K2ScRuO6 (Fm-3m) by HSE12s -> density of electronic states g(E) within roughly 0.4 eV on either side of the Fermi level 0.353 states/eV per atom
Ni5AuIn2 (I4/mmm) by GGA-PBEsol -> density of electronic states g(E) within roughly 0.4 eV on either side of the Fermi level 1.095 states/eV per atom, spin polarization P close to the Fermi level -7.04 %, largest on-site spin moment 0.098 μ_B
NbPd9Ag2 (P4/mmm), Au_Pd (site 1 of 4), site fraction 1/18 by HSE03 -> density of electronic states g(E) within roughly 0.4 eV on either side of the Fermi level 0.565 states/eV per atom
Au2CuSn3 (P6322) by HISS -> density of electronic states g(E) within roughly 0.4 eV on either side of the Fermi level 0.293 states/eV per atom
LaAu4Ga3 (P4/mmm), Pb substituting for Ga (5-fold site), 1 in 12 by r²SCAN -> density of electronic states g(E) within roughly 0.4 eV on either side of the Fermi level 0.408 states/eV per atom
La2PdCu3Sn4 (C222), Al_Sn (site 2 of 3), site fraction 1/12 by HSE -> density of electronic states g(E) within roughly 0.4 eV on either side of the Fermi level 0.358 states/eV per atom
Y6AuAg5 (P2/m), Ca_Y (14-fold site), site fraction 1/12 by r²SCAN -> density of electronic states g(E) within roughly 0.4 eV on either side of the Fermi level 0.648 states/eV per atom
Ba5Sr4Ca4 (P-1), Ba_i (q = 0), simulation box of 26 atoms by HSE (remark: doubtful: the cells may differ in a second way, such as a distortion that only some of them made, so their differences needn't come from the stated change) -> density of electronic states g(E) within roughly 0.4 eV on either side of the Fermi level 1.140 states/eV per atom
VCo6Ge (P4/mmm), Si_Ge, site fraction 1/4 by r²SCAN (remark: doubtful) -> density of electronic states g(E) within roughly 0.4 eV on either side of the Fermi level 0.867 states/eV per atom, spin polarization P close to the Fermi level -55.09 %, total magnetic moment per cell 32.08 μ_B, largest on-site spin moment 1.747 μ_B
Ag2CuSnSe4 (I-4) by r²SCAN -> density of electronic states g(E) within roughly 0.4 eV on either side of the Fermi level 0.545 states/eV per atom
Hf5TiNbN7 (R3m) by r²SCAN -> density of electronic states g(E) within roughly 0.4 eV on either side of the Fermi level 0.335 states/eV per atom
D022 niobium trialuminide (I4/mmm), Sc_Nb, dopant: Sc, 11.1% by r²SCAN -> density of electronic states g(E) within roughly 0.4 eV on either side of the Fermi level 0.208 states/eV per atom
ordered Cu2Te0.5Se2.5 (Pmmn) by r²SCAN -> density of electronic states g(E) within roughly 0.4 eV on either side of the Fermi level 0.576 states/eV per atom
TiTa5Al2C4 (P3m1), Mg_Ti, site fraction 1/4 by HSE -> density of electronic states g(E) within roughly 0.4 eV on either side of the Fermi level 0.215 states/eV per atom
RhCu8 (I4/mmm), Pt_Cu (next to 10 Cu and 2 Rh), site fraction 1/24 by GGA-PBEsol -> density of electronic states g(E) within roughly 0.4 eV on either side of the Fermi level 0.523 states/eV per atom
ordered NbW0.5Mo0.5Se4 (P3m1), V_Nb (q = 0) (site 2 of 2), simulation box of 36 atoms by rMS-RPBEl -> density of electronic states g(E) within roughly 0.4 eV on either side of the Fermi level 0.371 states/eV per atom